WPtS$_3$Te [P3m1, #156] by rev-vdW-DF2 => DOS within ~0.2 eV of E$_F$ 0.450 states/eV per atom
ScHf$_3$C$_2$S$_2$ [P3m1, #156] by mBEEF => DOS within ~0.2 eV of E$_F$ 0.311 states/eV per atom
TaSe$_2$ (tantalum diselenide) [Fmm2, #42], (010) plane strained biaxially by +2%, remaining dimensions unchanged by HSE06+D3(BJ) => DOS within ~0.2 eV of E$_F$ 0.639 states/eV per atom, average Fermi velocity 3.387 10⁵ m/s, elastic strain energy 11.97 meV atom⁻¹, average in-plane normal stress (+ tensile, − compressive) 4.523 GPa
ScIrNiGe$_2$ [I-4m2, #119] by OFR2 => DOS within ~0.2 eV of E$_F$ 0.681 states/eV per atom
ZrNbSi2Bi2 [P4mm], +2.4% uniaxial strain along [001] by SCAN => DOS within ~0.2 eV of E$_F$ 0.302 states/eV per atom
HfTaV$_2$C$_4$ [C2/m, #12], +1.5% uniaxial strain parallel to [100] by BEEF-vdW (remark: doubtful: the average over energy may be far from the value at the Fermi level itself, and can even change the other way) => DOS within ~0.2 eV of E$_F$ 0.438 states/eV per atom
FeCo$_5$Al$_4$ [P4/mmm, #123] by DFT-r2SCAN => DOS within ~0.2 eV of E$_F$ 0.252 states/eV per atom, DOS spin polarization near E$_F$ 42.79 %, largest local spin magnetic moment μ$_{spin}$ 2.998 μ_B
Mg$_4$Pd$_3$In [P4/mmm, #123], [001] axis strained by +2.4%, remaining dimensions unchanged by HLE17 => DOS within ~0.2 eV of E$_F$ 0.308 states/eV per atom
Fe$_5$Si [P-3m1, #164] by r2SCAN+rVV10 => DOS within ~0.2 eV of E$_F$ 0.645 states/eV per atom, DOS spin polarization near E$_F$ -44.64 %, largest local spin magnetic moment μ$_{spin}$ 2.651 μ_B
FeTi2Si2 [Immm] by DFT (LDA) => DOS within ~0.2 eV of E$_F$ 0.736 states/eV per atom
Bi$_2$O$_2$Te (bismuth oxytelluride) [I4/mmm, #139], +1% uniaxial strain parallel to [110] by DFT (LDA) => DOS within ~0.2 eV of E$_F$ 0.065 states/eV per atom
RuCo$_2$Ni [Cm, #8], +2.25% [100]/[010] shear strain by DFT-PBEsol => DOS within ~0.2 eV of E$_F$ 1.467 states/eV per atom, average Fermi velocity 2.409 10⁵ m/s, DOS spin polarization near E$_F$ -7.48 %, largest local spin magnetic moment μ$_{spin}$ 1.278 μ_B, elastic strain energy 1.831 meV atom⁻¹, shear stress component 2.361 GPa